Computed values

| Compound | Symmetry | Case | Theory | Calculated energy gap [eV] |
|---|---|---|---|---|
| Hf3Si | Pm-3m | on the lattice of Ti3Si | PBEsol | 0.00 |
| trigonal ordered Ta₀.₅Nb₀.₅Mo₂ | P-3m1, trigonal | - | HSE06 | 0.00 |
| tetragonal Ba1 Cu1 La1 O4 | I4mm, tetragonal | +3% biaxial strain in the (001) plane | LDA | 0.00 |
| orthorhombic Cd1 Se2 Sn1 | Pmmn, orthorhombic | on the lattice of SnZnSe2 | LDA | 0.00 |